First-principles data

C substituting for N (next to 5 Sc and 1 Y) in YSc2N3 [I4/mmm] (1 in 15) was studied in r²SCAN, where its net μ_spin per cell equals 1 μ_B and its highest spin moment of any atom equals 0.309 μ_B.
NbTaMo2 [I4/mmm] (under -3% of biaxial strain in the (001) plane) was studied in RPBE, where its mean density of states in a window of roughly ±0.4 eV centred on E_F equals 0.624 states/eV per atom.
Within PBEsol, ZnMg3O4 [C2/m] is found to have a unit-cell parameter a of 9.906 Å, a lattice parameter b of 2.992 Å and a unit-cell edge length c of 5.175 Å.
the KSbS2(001) surface [C2/c] (film thickness 8.9 Å) was studied in PBE, where its electron affinity χ equals 3.20 eV.